r²SCAN predicts that an O atom (bonded to 1 In, 1 Ga and 1 Zn; 2.22 Å from the defect) at interstitial H (charge -1; as a hydroxyl; nearest metals In at 2.5 Å, In at 2.5 Å, In at 2.6 Å, Zn at 2.9 Å and Ga at 3.1 Å) in non-crystalline InGaZnO<sub>4</sub> (remark: such values missed their lab check; a learned potential made the glass; metals trap two of the electrons, and in HSE06 such forms are almost never as stable as charge +1; includes a lasting rearrangement of the glass) has a ¹⁷O quadrupolar coupling constant C_Q of 4.44 MHz and an asymmetry parameter of the nuclear quadrupole interaction of 0.57.